Simulation summary

MS-PBEl gives MnFe5 (No. 10) an electronic DOS in a window of about ±0.4 eV centered on the Fermi energy of 0.855 states/eV per atom, a degree of spin polarisation around EF of 41.71 % and a largest local magnetic moment (spin contribution) of 2.174 μB. HSE06+D3(BJ) gives germanium ditelluride (GeTe2) (No. 14) (at 1.5 GPa) an electronic DOS in a window of about ±0.4 eV centered on the Fermi energy of 0.118 states/eV per atom.